Calculated properties

LDA predicts that MgNSr2Zn (space group P4/mmm, #123) has an enthalpy of formation of -0.54 eV per atom.